Simulation summary

formula	symmetry	theory	remark	energy relative to the P3221 structure [meV/atom]
α-cristobalite SiO2	P4_12_12	PBEsol	doubtful: it includes the strain energy of another functional's geometry	-1.71